Computed values

| compound | symmetry | functional | enthalpy of formation [eV/atom] |
|---|---|---|---|
| cubic La1 Mn3 O12 Ti4 | Im-3, No. 204 | r²SCAN+U | -3.00 |